First-principles data

Calculations on F-43m GaAs containing 3.4×10²⁰ cm⁻³ of Si_Ga defects (1.56% of Ga sites) (periodic dopants in the neutral charge state, lattice vectors of the r2SCAN-relaxed undoped host, spin-orbit effects omitted) with LAK on r²SCAN geometries (remark: the same calculation in HSE06 missed its lab check) yield a calculated energy gap change of the dopant-free host with an equal number of excess electrons in a homogeneous neutralizing background of -0.004 eV.

Calculations on In2O3 (Ia-3) with Ge on 6.25% of the In sites (1.9×10²¹ cm⁻³) (periodic array of neutral dopants, site beside 6 O, at the undoped r2SCAN lattice, site symmetry -3, no spin-orbit coupling) with LAK on r²SCAN geometries (remark: the same calculation in HSE06 missed its lab check; another form is close in energy, and other methods may prefer it) yield a calculated energy gap change of the dopant-free host with an equal number of excess electrons in a homogeneous neutralizing background of -0.014 eV, a blue shift of the absorption edge of the undoped host at the same electron concentration in jellium of 1.671 eV, an optical mass m_opt with the donors replaced by host atoms and jellium at the same free-electron count of 0.462 m₀ and a Drude plasma frequency of the pristine host with the same electron concentration and a uniform compensating background of 2.39 eV.

With TASK on r²SCAN geometries, we obtain for Si3Ge (space group P-4m2) in which Te replaces 2.08% of the Si atoms (7.5×10²⁰ cm⁻³) (ordered alloy, periodic array of neutral dopants, site beside 2 Si and 2 Ge, at the undoped r2SCAN lattice, site symmetry mm2, no spin-orbit coupling) (remark: the same calculation in HSE06 missed its lab check; another form is close in energy, and other methods may prefer it) a calculated energy gap change of the dopant-free host with an equal number of excess electrons in a homogeneous neutralizing background of -0.044 eV.

Calculations on 3C-SiC:Bi (F-43m, [Bi] = 3.0×10²¹ cm⁻³, 6.25% of Si sites) (periodic dopants in the neutral charge state, lattice vectors of the r2SCAN-relaxed undoped host, spin-orbit effects omitted) with HSE06 on r²SCAN geometries (remark: this method missed its lab check) yield a calculated energy gap change of the dopant-free host with an equal number of excess electrons in a homogeneous neutralizing background of -0.108 eV, an optical mass m_opt with the donors replaced by host atoms and jellium at the same free-electron count of 0.392 m₀ and a Drude plasma frequency of the pristine host with the same electron concentration and a uniform compensating background of 3.26 eV.